Si(100)-(2×1), with one H on each dimer atom, band of the twist of CH2 bonded to C and Si (mixed with the rock of CH3 bonded to C; the higher in wavenumber of 2 such; one mode per cell) at the reacting site after the step Si-H* + Si(nPr)(OMe)3 → Si-Si(nPr)(OMe)2* + MeOH, 1.2 nm² cell by rev-vdW-DF2 (remark: not checked against measurements; the product may have lower forms) -> IR band intensity per simulation cell (electric field along the surface normal) 0.6 km/mol
α-cristobalite SiO2(101) with 4.9 single silanols per nm², band of the O-H stretch of OH bonded to Si (the lower in wavenumber of 2 such; one mode per cell) at the reacting site after the step O-Hf(C5H5)(NMe2)2* → O-HfH(C5H5)(NMe2)* + MeN=CH2 (earlier: HfCp(NMe2)3 binds at O-H and loses NMe2 as HNMe2), 1.6 nm² cell by rev-vdW-DF2 (remark: not checked against measurements; the product may have lower forms) -> IR band intensity per simulation cell (electric field along the surface normal) 37 km/mol